At the optB88-vdW level, TaAsP [P2/c] (remark: doubtful: it includes the strain energy of another functional's geometry) shows an E_form of -0.54 eV/atom.

At the HSE06@PBE level, a sheet of HfSSe shows a theoretical direct band gap of 2.646 eV.